First-principles data

We ran r²SCAN on a (100)-oriented surface of AuBaNiSn2 (space group P4/nmm) (7.0 Å thick layer) and found that its mean density of states in a window of roughly ±0.2 eV centred on EF is 0.627 states/eV per atom.

When a (100)-oriented surface of CoIrTi6 (space group I4/mmm) (10.6 Å thick layer) is calculated with r²SCAN (remark: doubtful), the mean density of states in a window of roughly ±0.2 eV centred on EF is 0.851 states/eV per atom, the spin polarization ratio near the Fermi energy is 11.80 % and the maximum atom-resolved spin moment is 1.453 μB.

We ran vdW-DF2 on a (11-20)-oriented surface of Au2SrYZn2 (space group P-3m1) (6.8 Å thick layer) (remark: doubtful) and found that its mean density of states in a window of roughly ±0.2 eV centred on EF is 0.864 states/eV per atom.

We ran r²SCAN on a (100)-oriented surface of Cu2MnNi (space group I-4m2) (7.2 Å thick layer) and found that its mean density of states in a window of roughly ±0.2 eV centred on EF is 0.386 states/eV per atom, its spin polarization ratio near the Fermi energy is -17.26 % and its maximum atom-resolved spin moment is 4.197 μB.

We ran r²SCAN on AuTiZn2 (space group Fm-3m) and found that its mean density of states in a window of roughly ±0.2 eV centred on EF is 0.719 states/eV per atom and its mean carrier speed at the Fermi energy is 2.880 10⁵ m/s.

We ran optB88-vdW on Ga4NiTi5 (space group P4/mmm) and found that its mean density of states in a window of roughly ±0.2 eV centred on EF is 0.782 states/eV per atom.

We ran r²SCAN on AgAu3 (space group P-6m2) and found that its mean density of states in a window of roughly ±0.2 eV centred on EF is 0.280 states/eV per atom and its mean carrier speed at the Fermi energy is 13.21 10⁵ m/s.

We ran HSE on a film with its surfaces parallel to the (11-20) planes of CZr3 (thickness ≈ 8 Å) and found that its mean density of states in a window of roughly ±0.2 eV centred on EF is 0.691 states/eV per atom.

When the (001) surface of Cu7GaAl4 (space group P-1) (6.3 Å film) is calculated with r²SCAN (remark: doubtful), the mean density of states in a window of roughly ±0.2 eV centred on EF is 0.341 states/eV per atom.

We ran HSE12 on a (100)-oriented surface of Hf2NNiZn (space group P4/nmm) (6.8 Å thick layer) and found that its mean density of states in a window of roughly ±0.2 eV centred on EF is 0.414 states/eV per atom.

We ran GGA-PBEsol on Al2CaZn2 (space group I4/mmm) and found that its mean density of states in a window of roughly ±0.2 eV centred on EF is 0.350 states/eV per atom.

We ran GGA-PBEsol on a (100)-oriented surface of Co3Mo (space group Pmmn) (4.0 Å thick layer) and found that its mean density of states in a window of roughly ±0.2 eV centred on EF is 1.103 states/eV per atom, its spin polarization ratio near the Fermi energy is -39.89 % and its maximum atom-resolved spin moment is 1.038 μB.

When a (10-10)-oriented surface of Cu2NiZn3 (space group P-3m1) (10.6 Å thick layer) is calculated with r²SCAN (remark: doubtful), the mean density of states in a window of roughly ±0.2 eV centred on EF is 0.370 states/eV per atom.

We ran vdW-DF on a (100) film of RuIn3 (about 10 Å thick, with Tl for the outermost In) and found that its mean density of states in a window of roughly ±0.2 eV centred on EF is 0.772 states/eV per atom, its spin polarization ratio near the Fermi energy is 2.78 % and its maximum atom-resolved spin moment is 0.301 μB.

When CaLa4N4 (space group I4/m) is calculated with AM05, the mean density of states in a window of roughly ±0.2 eV centred on EF is 0.569 states/eV per atom.

We ran r²SCAN+SOC on a (10-10)-oriented surface of Au2La3Mg3Pd (space group P-62m) (13.4 Å thick layer) and found that its mean density of states in a window of roughly ±0.2 eV centred on EF is 0.879 states/eV per atom.

When the (100) surface of LiCe2O3H (space group Immm) (3.4 Å film) is calculated with BEEF-vdW, the mean density of states in a window of roughly ±0.2 eV centred on EF is 1.129 states/eV per atom, the spin polarization ratio near the Fermi energy is 81.33 % and the maximum atom-resolved spin moment is 0.896 μB.

When AgCu (space group Cmmm) is calculated with r²SCAN, the mean density of states in a window of roughly ±0.2 eV centred on EF is 0.274 states/eV per atom.

When a (10-10)-oriented surface of La2Sr (space group P-3m1) (6.6 Å thick layer) is calculated with GGA-PBEsol, the mean density of states in a window of roughly ±0.2 eV centred on EF is 1.738 states/eV per atom.

We ran HSEsol on the (11-20) surface of Au3Cu (space group R-3m) (8.5 Å film) and found that its mean density of states in a window of roughly ±0.2 eV centred on EF is 0.244 states/eV per atom.

When a (100)-oriented surface of Mg3Rh2Zn4 (space group C2/m) (12.5 Å thick layer) is calculated with GGA-PBEsol, the mean density of states in a window of roughly ±0.2 eV centred on EF is 0.346 states/eV per atom.

We ran HSE12s on a (10-11)-oriented surface of Mo6V (space group R-3m) (11.2 Å thick layer) and found that its mean density of states in a window of roughly ±0.2 eV centred on EF is 0.496 states/eV per atom.

When a (100)-oriented surface of GaNi2Y2 (space group Immm) (8.3 Å thick layer) is calculated with r²SCAN-L, the mean density of states in a window of roughly ±0.2 eV centred on EF is 0.825 states/eV per atom.

When a (001)-oriented surface of PdV (space group P4/nmm) (5.9 Å thick layer) is calculated with r²SCAN (remark: doubtful), the mean density of states in a window of roughly ±0.2 eV centred on EF is 1.359 states/eV per atom.

When N2Nb3 (space group R-3c) is calculated with GGA-PBEsol, the mean density of states in a window of roughly ±0.2 eV centred on EF is 0.510 states/eV per atom.

When the (110) surface of CeAl (space group Cmcm) (8.6 Å film) is calculated with GGA-PBEsol, the mean density of states in a window of roughly ±0.2 eV centred on EF is 3.050 states/eV per atom, the spin polarization ratio near the Fermi energy is 60.58 % and the maximum atom-resolved spin moment is 0.906 μB.

We ran optB88-vdW on the (001) surface of CaNi4Sn6 (space group I-42m) (9.4 Å film) and found that its mean density of states in a window of roughly ±0.2 eV centred on EF is 0.523 states/eV per atom.

We ran GGA-PBEsol on the (110) surface of Ir3Pt (space group P4/mmm) (9.6 Å film) and found that its mean density of states in a window of roughly ±0.2 eV centred on EF is 1.248 states/eV per atom.

We ran GGA-PBEsol on a film with its surfaces parallel to the (0001) planes of AgRu2Y4 (about 8 Å thick, orientation given in the ordered crystal's axes, with lanthanum in place of the outermost yttrium) and found that its mean density of states in a window of roughly ±0.2 eV centred on EF is 0.538 states/eV per atom.

We ran r²SCAN on a (100)-oriented surface of Mo4Ta2TiW2 (space group C2/m) (19.2 Å thick layer) and found that its mean density of states in a window of roughly ±0.2 eV centred on EF is 0.640 states/eV per atom.

When a (001)-oriented surface of Ag5Au6In (space group Immm) (6.1 Å thick layer) is calculated with r²SCAN, the mean density of states in a window of roughly ±0.2 eV centred on EF is 0.358 states/eV per atom.

We ran HSE on a (001)-oriented surface of CuLaZr (space group Cmcm) (4.9 Å thick layer) and found that its mean density of states in a window of roughly ±0.2 eV centred on EF is 1.073 states/eV per atom.